DFT results

crystal; symmetry; system; theory; remark; result; experimental value
GaS; -; freestanding sheet, biaxial strain ε∥ = +3%; PBE0@PBE; -; calculated direct gap Eg,dir 3.377 eV; -
Sr3Hf2ZrO9; P4/mmm, #123; biaxially strained by +1.5% in the (001) plane; SevenNet-l3i5 (machine-learned potential); -; atomic volume 14.7 Å^3/atom; -
KGdMo2O6; P4/mmm, #123; -; PBE; -; "length of lattice vector a 3.983 Å; cell length c 7.880 Å; calculated density 6.433 g/cm³; average nearest-neighbor distance 2.134 Å"; -
TiHfSiN; R3m, #160; -; optB88-vdW; -; "density of states within about 0.2 eV of the Fermi energy 0.546 states/eV per atom; ⟨vF⟩ 4.652 10⁵ m/s"; -
Sc3In2Al3N8; C2/m, #12; -; PBEsol; -; atomic volume 10.6 Å^3/atom; -
ZnSiN2; R3m; -; PBEsol; without LO-TO splitting; ω_max(Γ) 1000 1/cm; -
Cu; -; -; PET-OMat-S (machine-learned potential); -; compression modulus 145 GPa; bulk modulus = 137.8 GPa
HfGeZr2S8; P-42m, #111; -; SevenNet-l3i5 (machine-learned potential); -; atomic volume 20.5 Å^3/atom; -
YSc5N6; P-3m1, #164; biaxially strained by +2.4% in the (0001) plane; PBE; -; density of states within about 0.4 eV of the Fermi energy 0.037 states/eV per atom; -
ordered W0.75Mo0.25S2; P-6m2, #187; +3.6% shear, axes [0001] and [11-20]; rVV10; -; "elastic strain energy 1.027 meV per atom; σ_shear 0.471 GPa"; -
TiTa2NbRu4; Cmmm, #65; at a pressure of 4 GPa; PBE; -; atomic volume 15.4 Å^3/atom; -
Pb4SSeTe2; Pmm2, #25; -; PBE; -; E_form -0.46 eV/atom; -
SrFe2TiO6; P4/mmm, #123; -; LDA; doubtful; "density of states within about 0.2 eV of the Fermi energy 0.676 states/eV per atom; spin polarization near the Fermi level -73.68 %; highest spin moment of any atom 2.336 μB"; -
Na4MnSiF12; R-3m, #166; -; PBEsol; doubtful; directional harmonic mean hole mass ⟨1/mh*⟩⁻¹ 7.369 m_0; -
MnCl2; R-3m, #166; constrained to the CoCl2 lattice; r²SCAN+rVV10; -; "C44 10.71 GPa; highest spin moment of any atom 4.403 μB; Poisson's ratio (Voigt–Reuss–Hill average) 0.316"; -
Mg6SSe5; P3m1, #156; -; PET-OMat-S (machine-learned potential); -; E_form -1.28 eV/atom; -
In2BAlN4; Pm, #6; -; PBE; -; atomic volume 12.1 Å^3/atom; -
AuIn2Sn2Sb; R3m, #160; biaxially strained by +2.4% in the (0001) plane; PBEsol; -; atomic volume 27.4 Å^3/atom; -
Ta2Sb; P6_3/mmc, #194; -; SCAN; -; E_form 0.21 eV/atom; -
Cr2AlB2 MAB phase; -; -; PET-OMat-S (machine-learned potential); -; atomic volume 9.4 Å^3/atom; -
cubic perovskite BaPbO3; -; -; PBE; doubtful; density of states within about 0.2 eV of the Fermi energy 0.093 states/eV per atom; -
InBiPBr; -; freestanding sheet, biaxial strain ε∥ = +2%; MS2; -; "elastic strain energy 4.341 meV per atom; average in-plane stress σ2D (+ tensile, − compressive) 1.095 N/m"; -
AgCu2Sn; Fm-3m, #225; biaxially strained by +4.5% in the (111) plane; PBE; -; "length of lattice vector a 6.523 Å; calculated density 8.492 g/cm³; average nearest-neighbor distance 2.685 Å; smallest first-neighbour distance of tin 2.677 Å; longest Sn bond length in the first coordination shell 2.872 Å; lattice strain Δd/d0 of the (111) planes -2.621 %"; -
In4Al2P3As3; Cm, #8; -; PBE+D3; doubtful: it includes the strain energy of another functional's geometry; E_form -0.34 eV/atom; -